First-principles data

r2SCAN+rVV10 gives Na4ThSe4 (C2/m) a volume of 29.6 Å³/atom.

r2SCAN+rVV10 predicts that La8Te4SeS3 (R-3m) has a lightness (L*) of 50, a CIE 1976 a* coordinate of 18, a b* of 0.00 and a C* (CIELAB color) of 18.

DFT-r2SCAN predicts that CaRh6SiP3 (P-6m2) has an unscreened Drude plasma energy of 3.07 eV, a lowest principal unscreened plasma frequency of 2.88 eV, an energy of the lowest-lying plasmon of 20.03 eV, a solar absorptance at zero transmittance of 47 %, a T_vis of a 10 nm film of 22 % and a spectral extent of optical hyperbolicity of 0.00 eV.

DFT-r2SCAN predicts that La3Fe2Si4 (C2/m) has a nearest-neighbour Fe–Si distance of 2.35 angstrom and a nearest-neighbour La–Si distance of 3.08 angstrom.

r2SCAN+rVV10 predicts that CoS6F2 (P-1) has a mean local plus induced spin moment per Co atom of 3 Bohr magnetons.

DFT-r2SCAN gives LiPbPO4 (Pna21) a formation enthalpy of -2.27 eV atom⁻¹.

r2SCAN shifted to the HSE06 gap predicts that MgV2O6 (magnesium metavanadate) (Amm2) has an energy at which direct absorption first reaches 1 per micrometre of 3.87 eV, a theoretical onset–gap separation (E_onset − E_gap) of 0.21 eV, an energy at which direct absorption first reaches 10 per micrometre of 4.23 eV, a direct-transition absorption coefficient α(589 nm) of 0.00 per μm and a η_max of an ideal 0.5 μm thick solar cell (direct transitions only) of 0.2 %.

DFT-r2SCAN predicts that Rh2CuAl8 (C2/m) has an electronic density of states at the Fermi level N(EF) of 0.26 per eV per atom.

DFT-r2SCAN predicts that La3Au4Sn2 (C2/m) has an average QTAIM atomic volume of La of 22.5 Å^3, an average QTAIM atomic volume of Au of 27.2 Å^3 and an average QTAIM atomic volume of Sn of 26.6 Å^3.

DFT-r2SCAN gives Nb3O8 (Pmma) a saturation magnetisation μ_0M_s of 0.079 T and a Fermi-level spin polarization of -92 %.

DFT-r2SCAN gives Ir2MnGa (P4/mmm) an electronic density of states at the Fermi level N(EF) of 0.38 per eV per atom.

DFT-r2SCAN gives Ti3Fe2 (P4/mmm) an electronic density of states at the Fermi level N(EF) of 0.51 per eV per atom.

DFT-r2SCAN predicts that GaTi5Se8 (P1) has a 4s orbital population per Ga atom (occupied states) of 1.8, a band center ε_4s − EF of occupied Ga states of -5.00 eV, a 4p orbital population per Ga atom (occupied states) of 1.0, a 3d orbital population per Ti atom (occupied states) of 2.8, a band center ε_3d − EF of occupied Ti states of -2.65 eV and a 4p orbital population per Se atom (occupied states) of 4.6.

r2SCAN+U+rVV10 shifted to the HSE06 gap gives RbCaTiBr6 (C2/c) a refractive index extrapolated to infinite wavelength of 1.77, a high-frequency relative permittivity of 3.12, a n(589 nm) of 1.81, a double refraction at long wavelengths of 0.031, an optical anisotropy Δn (589 nm) of 0.040 and an energy at which direct absorption first reaches 1 per micrometre of 2.81 eV.

r2SCAN+rVV10 gives rock-salt neptunium monotelluride a formation enthalpy of -1.25 eV atom⁻¹.

DFT-r2SCAN predicts that K2MoOS3 (Pnma) has a r2SCAN-calculated gap in the absence of spin-orbit effects of 1.89 eV.

DFT-r2SCAN predicts that La2Pd6As (R-3m) has an ωp of 3.44 eV, a square root of the mean-square Fermi velocity of 3.79 ×10⁵ m/s, a ρλ of 17.3 ×10⁻¹⁶ Ω m², an ωp,min of 3.13 eV, a maximum Drude plasma frequency of 3.98 eV and a ρ × λ (best axis) of 14.1 ×10⁻¹⁶ Ω m².

r2SCAN+rVV10 gives Ba2RhAgN (P4/mmm) a K0 of 64 GPa.

DFT-r2SCAN predicts that antimony-121 Mössbauer spectra of CuSc2SbO6 (R3) has a Sb isomer shift relative to InSb of 7.53 mm/s, a Sb quadrupole coupling constant of -1.09 mm/s, a zz component of the Sb electric-field-gradient tensor in its principal axis system of 2.48 ×10²¹ V/m² and an asymmetry parameter of the electric field gradient at Sb of 0.00.

DFT-r2SCAN gives Y3Ni2Al6 (Im-3m) a 4d orbital population per Y atom (occupied states) of 2.2, a band center ε_4d − EF of occupied Y states of -1.68 eV, a 3d orbital population per Ni atom (occupied states) of 8.8, a band center ε_3d − EF of occupied Ni states of -2.20 eV, a 3p orbital population per Al atom (occupied states) of 2.3 and a band center ε_3p − EF of occupied Al states of -3.39 eV.

DFT-r2SCAN gives MgSnF4 (C2/c) a bulk/shear modulus ratio of 2.46, a longitudinal wave velocity of 5.08 km s⁻¹, a transverse sound velocity of 2.61 km s⁻¹, a mean sound velocity vm of 2.92 km s⁻¹, a Debye temperature θD of 362 K and a minimum phonon thermal conductivity of 0.99 W/mK.

DFT-r2SCAN gives La2Ga2Ge (C2/m) a lanthanum 5d density of states at the Fermi energy per eV per lanthanum atom of 0.85, a lanthanum 4f density of states at the Fermi energy per eV per lanthanum atom of 0.072, a gallium 4s density of states at the Fermi energy per eV per gallium atom of 0.022, a gallium 4p density of states at the Fermi energy per eV per gallium atom of 0.29, a germanium 4s density of states at the Fermi energy per eV per germanium atom of 0.034 and a germanium 4p density of states at the Fermi energy per eV per germanium atom of 0.12.

DFT-r2SCAN predicts that stannite CZGS has an ab-plane effective electron mass of 0.19 m0 and an electron effective mass along [001] of 0.22 m0.

r2SCAN+rVV10 predicts that Cs2Ag2ThSe4 (C2/m) has a valence-band separation Ev1 − Ev2 of 0.37 eV.

DFT-r2SCAN predicts that SrAg2ScF8 (P-1) has a hole effective mass mh* at 5° from [001] of 2.0 m0 and an effective mass of holes at 5° to the a-axis of 23 m0.

DFT-r2SCAN gives ZrCu3 (Pmmn) a Cu–Cu nearest-neighbor distance of 2.50 angstrom and a nearest-neighbour Zr–Cu distance of 2.68 angstrom.

DFT-r2SCAN predicts that TiIrAl (P63/mmc) has a lightness (L*) of 81, a CIE 1976 a* coordinate of 2, a b* of 2 and a C* (CIELAB color) of 3.

r2SCAN+rVV10 predicts that C10H13ClN4O3 (P-1) has an energy above the convex hull of 187 meV per atom, an atomisation energy per atom of 4.74 eV atom⁻¹ and a mass per unit volume of 1.67 g/cm³.

DFT-r2SCAN predicts that Ba3CaP2N6 (P-3m1) has an energy above the convex hull of 61 meV per atom, an atomisation energy per atom of 4.75 eV atom⁻¹ and a mass per unit volume of 4.47 g/cm³.

DFT-r2SCAN gives AlTi2V2S8 (Imm2) an energy above the convex hull of 0.0 meV per atom, an atomisation energy per atom of 4.94 eV atom⁻¹ and a mass per unit volume of 3.27 g/cm³.

DFT-r2SCAN gives Pd8AgZn2 (C2/m) an unscreened Drude plasma energy of 4.07 eV, a lowest principal unscreened plasma frequency of 3.62 eV, a localised surface plasmon Q factor (−ε1/ε2) for 633 nm light of 0.52, a solar absorptance at zero transmittance of 33 %, a T_vis of a 10 nm film of 26 % and a spectral extent of optical hyperbolicity of 0.00 eV.

DFT-r2SCAN gives Si64F (P-43m) a zz component of the F electric-field-gradient tensor in its principal axis system of 0.00 ×10²¹ V/m².